Calculated properties

crystal  space group  system  functional  remark  result  lab value
Sr2CuOsO6  I4/m  -  r2SCAN+D3(BJ)-ATM  -  magnetic moment per atom 0.24 μ_B/atom  -
trigonal Hf2TaS4Se2  P3m1  neutral V_{S} (site 2 of 4), 36-atom host supercell  rVV10  doubtful: the average over energy may be far from the value at the Fermi level itself, and can even change the other way  D(E) averaged from about 0.4 eV below to about 0.4 eV above E_F 0.262 states/eV per atom  -
alpha-tungsten diphosphide  -  -  PBEsol  -  D(E) averaged from about 0.4 eV below to about 0.4 eV above E_F 0.302 states/eV per atom  -
rhombohedral LuY2Co9  R-3m  -  SevenNet-0 (machine-learned potential)  -  E_f -0.20 eV atom⁻¹  -
chalcopyrite silver gallium ditelluride  -  Ge_{Ga}, 1 out of 8  r²SCAN  -  calculated largest energy gap near the Fermi level 0.265 eV; calculated HOMO-LUMO gap 0.000 eV  undoped AgGaTe2 (chalcopyrite, I-42d): band gap 1.32 eV (298 K, direct)
cubic ZrPtZn2  F-43m  (110) surface plane, 8.9 Å thick film  PBEsol  -  calculated electronic band gap 0.00 eV  -
orthorhombic Au6InSn3  Cmc2_1  (110) surface plane, 13.9 Å thick film  PBEsol  -  vacuum work function 4.50 eV  -
monoclinic Sc2CuAgO4  C2/m  -  SevenNet-0 (machine-learned potential)  -  volume per atom 13.6 Å³/atom  -
rhombohedral Mg5ZnS5Se  R3  -  MACE-MPA-0 (machine-learned potential)  -  volume per atom 23.3 Å³/atom  -
orthorhombic WTiO4  P2_12_12  (100) surface plane, 9.3 Å thick film  PBEsol+DMFT  -  maximum PM-phase persistent d-shell moment 0.102 μB; highest instantaneous on-site magnetic moment of the d electrons 1.240 μB  -
MgZr3N  Cmcm  neutral Zr-on-Mg antisite, 30-atom cell, from the pure elements  PET-OMat-S (machine-learned potential)  -  defect formation enthalpy ΔH_f 0.07 eV  -
alpha-tungstia  P4/nmm  Te_{W}, 1 out of 8  r2SCAN+rVV10  doubtful: it includes the strain energy of another functional's geometry  energy of substitution 5.42 eV  -
Sr2YSbO6  P21/c  (010) surface, 5.9 Å film  HISS+SOC  -  IP 6.37 eV  -
tetragonal TiPd2Zn3  P4mm  -  PBEsol  -  calculated electronic band gap 0.00 eV  -
hexagonal cadmium monoxide  P6_3/mmc  (0001) surface plane, 9.5 Å thick film  HSE06  -  mean nearest-neighbour distance 2.227 Å; film thickness (nucleus to nucleus) 7.138 Å; separation of the closest pair of atoms 2.227 Å  -
rhombohedral Li2CaAg2As2  R-3m  (10-11) surface plane, 7.5 Å thick film  HSE06  -  calculated electronic band gap 0.78 eV  -
Hf6TiN7  R-3m  Se substituting for N (site 1 of 4), 4.76% Se  r²SCAN  -  length of lattice vector a 3.213 Å; c-axis lattice parameter 54.92 Å; average distance from the dopant site to its 6 nearest neighbors 2.536 Å; relative change in volume per atom 3.315 %  -
tetragonal U2O2Te  I4/mmm  neutral Te_{i}, 25-atom simulation cell, with respect to the elemental phases  PET-OMat-S (machine-learned potential)  -  defect formation enthalpy ΔH_f 0.58 eV  -
tetragonal In2Ga2AlSb5  I-4m2  Zn_{Ga}, 1 out of 6  HSE06  doubtful: it includes the strain energy of another functional's geometry  energy of substitution 0.67 eV  -
triclinic Fe7Ga3  P-1  Sn_{Ga} (next to 12 Fe), 1 out of 9  r²SCAN  doubtful: the cells may differ in a second way, such as a distortion that only some of them made, so their differences needn't come from the stated change  D(E) averaged from about 0.4 eV below to about 0.4 eV above E_F 0.499 states/eV per atom; spin polarization near E_F -29.64 %; net μ_spin per cell 52.8 μB; maximum site-projected spin moment 2.703 μB  -
TaNbN  P21/m  (010) surface, 9.3 Å film  vdW-DF3-opt1  -  D(E) averaged from about 0.2 eV below to about 0.2 eV above E_F 0.594 states/eV per atom  -
HfTi3C2N2  R-3m  neutral Ti vacancy (next to 3 C and 3 N), 32-atom cell, from the pure elements  r²SCAN  -  defect formation enthalpy ΔH_f 6.14 eV  -
monoclinic Ge11Si5  Cm  -  HSE06  -  calculated largest energy gap near the Fermi level 1.046 eV; calculated HOMO-LUMO gap 1.046 eV  -
orthorhombic Fe2Pd6Cu  Fmmm  -  r²SCAN  -  lowest zone-center optical phonon frequency (negative if imaginary) 106.2 cm⁻¹  -
tetragonal Hf2AgZn2  P4/mbm  neutral V_{Hf}, 30-atom simulation cell, with respect to the elemental phases  r2SCAN+SOC  doubtful: it includes the strain energy of another functional's geometry  defect formation enthalpy ΔH_f 2.90 eV  -
trigonal GeSb4Se4  P-3m1  In_{Ge}, 1 out of 4  LDA  doubtful: it includes the strain energy of another functional's geometry  energy of substitution -0.47 eV  -
hexagonal TiWMo2Co12  P-6m2  vanadium-on-Mo substitution, 1 out of 6  r2SCAN+SOC  doubtful: it includes the strain energy of another functional's geometry  energy of substitution -0.51 eV  -
monoclinic PtPd6Au2  C2/m  neutral V_{Au}, 36-atom simulation cell, with respect to the elemental phases  PBEsol  -  defect formation enthalpy ΔH_f 1.51 eV  -
orthorhombic MnNb2Ge  Ama2  -  r²SCAN  doubtful: a missing or small moment may come from starting with too little spin, or none  D(E) averaged from about 0.4 eV below to about 0.4 eV above E_F 0.566 states/eV per atom; modulus of rigidity (Hill average) 95.32 GPa; VRH-averaged elastic modulus E 247.2 GPa; Γ-point frequency of the computational cell's topmost phonon branch 326.7 cm⁻¹; mixing enthalpy with respect to Pm-3n Mn3Ge and Pm-3n Nb3Ge 100.3 meV per atom  -
Cu2SO5  C2/m  Bi substituting for Cu (4-fold site), 25% Bi  HSE06  -  calculated HOMO-LUMO gap 1.668 eV; net μ_spin per cell 2 μB; maximum site-projected spin moment 0.741 μB  -
orthorhombic Hf4Zr3Ti  Pmn2_1  (110) surface plane, 10.6 Å thick film  PBEsol  -  vacuum work function 3.67 eV  -
Ba5Ga2Al3Sn  P-6m2  -  MS-B86bl  doubtful: it includes the strain energy of another functional's geometry  E_f -0.46 eV atom⁻¹  -